Computed values

Compound; Space group; Method; Remark; Result
Ru2CuAl3; P3m1; LDA; -; electronic density of states near the Fermi level (within about 0.2 eV) 0.561 states/eV per atom
Mg2Sc6NO; Fm-3m; WC; doubtful: the average over energy may be far from the value at the Fermi level itself, and can even change the other way; electronic density of states near the Fermi level (within about 0.2 eV) 0.791 states/eV per atom
tetragonal LaIrSn3; I4mm; vdW-DF-C09; -; electronic density of states near the Fermi level (within about 0.2 eV) 0.349 states/eV per atom
tetragonal TiPtAuZn; I-4m2; HSE06; -; "electronic density of states near the Fermi level (within about 0.2 eV) 0.550 states/eV per atom; Fermi velocity averaged over the Fermi surface 5.474 10⁵ m/s"